Calculated properties

Task: estimate the transition-state theory on rev-vdW-DF2//r²SCAN+rVV10 result for the reaction Ru(tmm)(CO)3 → Ru(tmm)(CO)2* + CO* (Ru(tmm)(CO)3 = tricarbonyl(trimethylenemethane)ruthenium) at a full inhibitor layer of hexafluoroacetylacetone (enol) (bound by Hhfac → C5HO2F6* + ½ H2; 2.7 per nm²), less one molecule per cell, on pristine Cu(111) (cell footprint 1.48 nm², gas pressure set to 10 Pa) (remark: not checked against measurements; the inhibitors move aside, over an unknown barrier; with estimated vibrations).
Answer: Arrhenius parameter Ea for the rate constant from the adsorbed state at 250 °C 0.49 eV, log10 of the surface reaction rate constant relative to the adsorbed state, k in s⁻¹, T = 250 °C 8.4, log10(k_rev/s⁻¹) at 250 °C 6.3 and log10 of the forward rate per site in s⁻¹ at 250 °C, ignoring the reverse reaction 0.6

Q: What does r²SCAN-D4//ωB97X-D3(BJ) give for the gas-phase dissociation ZrH(NHMe)3 → Zr(NHMe)3 + H (remark: not checked against measurements)?
A: The bond strength (BDE, 0 K) is 3.05 eV.

Task: estimate the B3LYP-D4/C-PCM result for the third intermediate in the aqueous cleavage of the Si-O bond of Si(OSiH3)(OH)2-OSiH3 (a cluster model of SiO2) by NH3 (3 further explicit waters, etchant at 1 mol/L, associative path; at this point: adduct).
Answer: interatomic distance r(Si-O) for the bond to the departing group 2.156 Å, Si–N distance to the incoming group 1.951 Å and angle subtended at the central atom by the added group and the leaving group 83 deg

Task: estimate the r²SCAN ΔSCF on r²SCAN+rVV10 geometries result for an Al atom (in C2H5Al; bonded to C, and to 4 W of the surface) of reacted AlEt3 (split into C2H5Al (on W) and 2 × C2H5 (on W)) on bare W(110) (coverage 0.88 per nm²) (remark: not checked against measurements; other products may be lower).
Answer: core-level Al 2p3/2 binding-energy shift (relative to Al bonded to 3 C in gaseous AlEt3, after adding the adsorbate-free surface's work function) -2.20 eV, initial-state part of the Al 2p3/2 shift (relative to Al bonded to 3 C in gaseous AlEt3, after adding the adsorbate-free surface's work function) 1.19 eV and final-state (screening) part of the Al 2p3/2 shift (relative to Al bonded to 3 C in gaseous AlEt3, after adding the adsorbate-free surface's work function) -3.39 eV

Q: What does rev-vdW-DF2 give for Si(CH3)3(N(C(CH3)(NCH(CH3)2))(CH(CH3)2)) adsorbed on Co(0001)?
A: The adsorption-induced change in zero-point energy is -0.05 eV, the q_ads (Bader) is -0.03 e, the adsorbate-induced work function change, one adsorbate per 1.33 nm² is -0.75 eV and the largest harmonic frequency of the adsorbed species is 3044 cm⁻¹.

Q: What does r²SCAN+rVV10 give for the etch step (*Ge)SiI3 + HF(g) + H2O(g) → *GeH + H2O(g) + SiI3F(g) (HF breaking the last Si-Ge back bond, with H2O as the proton's relay) on Ge(111) with a monolayer of H (one on each outermost Ge atom) (in-plane cell area of 1.25 nm²) (remark: the saddle covers only part of the step)?
A: The dipole change Δμ per cell along the outward surface normal (TS minus starting surface) is 0.27 e Å, the TS Hirshfeld charge (reacting Ge atom) is -0.07 e, the TS Hirshfeld charge (reacting Si atom) is 0.26 e, the TS Hirshfeld charge (reacting F atom) is -0.18 e and the TS Hirshfeld charge (reacting O atom) is -0.08 e.

Q: What does r²SCAN+rVV10 give for NH3 adsorbed on a clean amorphous Al2O3 surface (adsorbed as the whole molecule, 0.90 per square nanometre) (remark: one small patch, and a learned potential made the glass)?
A: The adsorbate net charge from Bader analysis is 0.03 e and the vacuum level shift upon adsorption is -1.30 eV.

Q: What does RPBE//rev-vdW-DF2 give for *SiHF2 → *SiHF + *F on NiSi2(111) (Si-terminated) (remark: not checked against measurements)?
A: The surface reaction energy ΔE, each adsorbate in its own cell is 0.11 eV.

Q: What does r²SCAN+rVV10 give for adsorbed ClF3 on clean MgO(100) (coverage 0.71 per nm², reacted: split into F2Cl (on Mg) and F (on Mg), 1 Cl-F bond opened) (remark: not checked against measurements; other products may be lower)?
A: The reactive adsorption energy relative to the gas-phase molecule (negative = exothermic) is -1.96 eV.

Q: What does transition-state theory on HSE06-D3(BJ)//r²SCAN+rVV10 give for the etch step (*Si)3Si• + SF4(g) → (*Si)3SiF + SF3(g) (the dangling bond taking F from SF4) on Si(111) with a monolayer of H (one on each outermost Si atom) (in-plane cell area of 1.15 nm²) (remark: this method missed its lab check on barriers; semilocal DFT tends to lower or remove radicals' barriers)?
A: The log base 10 of the number of barrier crossings per second per open site from the gas at 25 °C and 1 Torr is -1.6, the log base 10 of the number of barrier crossings per second per open site from the gas at 250 °C and 1 Torr is -0.2, the log base 10 of the number of barrier crossings per second per open site from the gas at 600 °C and 1 Torr is 0.8, the log10 of the elementary-step rate constant in s⁻¹ from the adsorbed state at T = 25 °C is 3.5, the log10 of the elementary-step rate constant in s⁻¹ from the adsorbed state at T = 250 °C is 7.6 and the log10 of the elementary-step rate constant in s⁻¹ from the adsorbed state at T = 600 °C is 9.8.

Q: What does ωB97M-V//ωB97X-D3(BJ) give for the gas-phase dissociative electron attachment e⁻ + MoCl5(SMe2) → MoCl4(SMe2)⁻ + Cl (remark: not checked against measurements; far from the other functionals)?
A: The thermochemical threshold at 0 K is -1.33 eV.

Q: What does ωB97M-V/SMD//B3LYP-D4 with no outer waters give for aqueous [Cu(SO4)(H2O)3]⁻ (roughly tetrahedral, singlet, ligand bound by 1 sulfuryl O; ligand, in any protonation state: sulfate)?
A: The HOMO eigenvalue is -8.140 eV, the LUMO energy level (E_LUMO, potentially a diffuse state) is 0.601 eV, the solvation free energy (continuum model) is -391.8 kJ mol⁻¹ and the magnitude of the dipole moment with the center of mass as origin is 19.30 D.

Task: estimate the LAK result for YRh2Si2 in I4/mmm (remark: not checked against measurements).
Answer: total Fermi surface area, summed over both spins 19.3 Å⁻², average Fermi velocity 6.15 ×10⁵ m/s and N(EF) 0.435 states/(eV atom)

Task: estimate the optB88-vdW//rev-vdW-DF2 result for Al(CH3)3 adsorbed on the Mo (110) facet (remark: the same calculation in rev-vdW-DF2 missed its lab check; some starts fell apart, so it may be short-lived).
Answer: adsorption energy E_ads (negative = bound) -1.77 eV and formation energy referenced to solid Al and gas-phase CH4 and H2 0.05 eV

Q: What does transition-state theory on r²SCAN-D4//PBE0-D3(BJ) give for the gas-phase reaction Al(iPr)Cl2 → AlHCl2 + propene (remark: not checked against measurements)?
A: The lg(k∞/s⁻¹) at T = 200 °C is -2.1, the lg(k∞/s⁻¹) at T = 300 °C is 0.5 and the lg(k∞/s⁻¹) at T = 400 °C is 2.4.

Task: estimate the r²SCAN+rVV10 result for the reaction Mg (adatom) + Ga (top layer) → Mg (top layer) + Ga (adatom) (an adatom's exchange into the top layer) on clean GaN(11-20) (1.14 nm² cell) (remark: not checked against measurements).
Answer: energy of the products relative to the reactants -0.78 eV